Computed values

compound, symmetry, method, result
Zr2VRh5, "Pbam, No. 55", r²SCAN, site-projected magnetic moment of V 0.49 Bohr magnetons
ZrVCo4, "F-43m, No. 216", r²SCAN, site-projected magnetic moment of Zr -0.17 Bohr magnetons; site-projected magnetic moment of V 1.67 Bohr magnetons; site-projected magnetic moment of Co 1.54 Bohr magnetons
NiMn2SnO6, P1, r2SCAN+U, site-projected magnetic moment of Ni -1.69 Bohr magnetons
Hf2VPt, P4/mmm, r²SCAN, site-projected magnetic moment of Hf -0.03 Bohr magnetons; site-projected magnetic moment of V 1.82 Bohr magnetons
MoNiIr2, "I4/mmm, No. 139", r²SCAN, site-projected magnetic moment of Mo -0.04 Bohr magnetons; site-projected magnetic moment of Ni 0.19 Bohr magnetons; site-projected magnetic moment of Ir 0.05 Bohr magnetons
La4Sn2As, "I-42d, No. 122", r²SCAN, site-projected magnetic moment of La 0.07 Bohr magnetons
Sr2CoNpO6, "P21/c, No. 14", r2SCAN+U, site-projected magnetic moment of Co 2.57 Bohr magnetons; site-projected magnetic moment of Np 1.13 Bohr magnetons
K2NpPuSe4, P2/m, r2SCAN+rVV10, site-projected magnetic moment of Np 3.73 Bohr magnetons; site-projected magnetic moment of Pu 4.86 Bohr magnetons
Cs3UBr6, "P21/c, No. 14", r2SCAN+U, site-projected magnetic moment of U 2.79 Bohr magnetons
HfZrFeNi, "F-43m, No. 216", r²SCAN, site-projected magnetic moment of Hf -0.19 Bohr magnetons; site-projected magnetic moment of Zr -0.19 Bohr magnetons; site-projected magnetic moment of Fe 1.66 Bohr magnetons; site-projected magnetic moment of Ni 0.53 Bohr magnetons
MnFe3Al4, "P4/mmm, No. 123", r²SCAN, site-projected magnetic moment of Mn 2.98 Bohr magnetons
Ca2ScNpN4, "P2/m, No. 10", r²SCAN, site-projected magnetic moment of Np 1.85 Bohr magnetons
CrTi2Se6, "C2/m, No. 12", r2SCAN+rVV10, site-projected magnetic moment of Cr 2.69 Bohr magnetons; site-projected magnetic moment of Ti 0.06 Bohr magnetons
NaEuP4O12, "P21/c, No. 14", r²SCAN, site-projected magnetic moment of Eu 5.95 Bohr magnetons
AgMn4O8, "C2/m, No. 12", r2SCAN+U, site-projected magnetic moment of Ag -0.09 Bohr magnetons
Na2PbUBr8, "P2/m, No. 10", r2SCAN+U, site-projected magnetic moment of U 1.97 Bohr magnetons
Li3CoMnO6, "C2, No. 5", r2SCAN+U, site-projected magnetic moment of Co -1.53 Bohr magnetons; site-projected magnetic moment of Mn 2.55 Bohr magnetons
V2Fe3Co4, "C2/m, No. 12", r²SCAN, site-projected magnetic moment of V -1.21 Bohr magnetons
AmPd2, Fd-3m, r²SCAN, site-projected magnetic moment of Am 6.57 Bohr magnetons; site-projected magnetic moment of Pd -0.04 Bohr magnetons
RbUH2Br8, "P-1, No. 2", r2SCAN+rVV10, site-projected magnetic moment of U 1.19 Bohr magnetons
Na3Pu2HfSe6, C2/m, r2SCAN+rVV10, site-projected magnetic moment of Pu 5.03 Bohr magnetons; site-projected magnetic moment of Hf 0.15 Bohr magnetons
TiMn2B4, Immm, r²SCAN, site-projected magnetic moment of Ti -0.04 Bohr magnetons; site-projected magnetic moment of Mn 2.35 Bohr magnetons
CaUI6, C2/c, r2SCAN+rVV10, site-projected magnetic moment of U 2.08 Bohr magnetons
Ni3OF5, P2/m, r2SCAN+U, site-projected magnetic moment of O 0.80 Bohr magnetons